Task: estimate the DFT-PBEsol result for a 4-atom Ru cluster on Rh(111) (lowest heaped or upright form) (remark: its magnetic state differs between methods).
Answer: shortest Ru-Ru internuclear distance in the cluster 2.36 Å, shortest bond length to surface Rh 2.46 Å, cluster charge by Bader (QTAIM) partitioning 0.42 e, m_s of the cluster (Hirshfeld, net) 0.0 Bohr magnetons and cluster–substrate binding energy excluding the relaxation of the detached cluster (positive = bound) 11.07 eV

Q: What does RPBE ΔSCF on r²SCAN+rVV10 geometries give for an N atom (bonded to 3 C, and to Ir of the surface) of intact adsorbed NMe3 on Ir(111) slab with a p(2×2) array of O adatoms in threefold fcc positions (¼ monolayer) (surface concentration Γ = 0.98 nm⁻²) (remark: its lab check passed, but had no case like this)?
A: The N 1s core-level binding energy relative to E_F (calibrated against one experimental peak) is 399.85 eV.

Q: What does r²SCAN-D4/SMD//B3LYP-D4 with 12 explicit outer waters give for the ligand exchange [NbO(OH)3(H2O)2] + C5H8O2 → [NbO(C5H7O2)(OH)2(H2O)] + 2 H2O in water (ligand, in any protonation state: acetylacetonate) (remark: not checked against measurements, and ωB97M-V/SMD's mean absolute error on binding constants is 1.8 log units)?
A: The log_10 K (25 °C) is 9.0.

Q: What does DFT-r2SCAN give for regular Zn–O bond near the interface between amorphous InGaZn4O7 and amorphous Al2O3 on top of it (0.1 Å into the amorphous InGaZn4O7 from interface 2, total charge 0, reaction: Zn-O + H2O → Zn-OH + H-O) (remark: one path at one site in one model; the bonds that change differ from those named; an end point may not be fully relaxed; more than one step, with one saddle converged; the path dips below its end; only H's modes are counted, with one too many at the saddle; not checked against measurements)?
A: The ZPE correction to E_a,fwd with ordinary hydrogen (protium) is -0.005 eV, the ZPE correction to the forward barrier (D) is -0.004 eV, the zero-point contribution to the barrier of the back reaction with hydrogen is -0.004 eV, the ΔZPE of the reverse barrier with deuterium is -0.003 eV, the ΔZPE of reaction for H is -0.001 eV and the ΔZPE of reaction for D is -0.001 eV.